[r²SCAN] orthorhombic Pd3Ti2 in Cmcm, no. 63, (010) facet, 9.4 Å film (remark: doubtful): surface energy per unit area = 1.69 J/m2